Simulation summary

[r2SCAN+rVV10 on rescaled r2SCAN geometries] Mo3Si in No. 223, one N atom captured by the Si monovacancy, N with 4 NN Mo, one host atom moved: Mo_Mo → Mo_Si (remark: not checked against measurements): binding energy of interstitial nitrogen to the vacancy excluding ZPE (positive for attraction) = 2.17 eV, N–vacancy binding energy (relative to interstitial N, positive for attraction, with r2SCAN ZPE correction) = 2.19 eV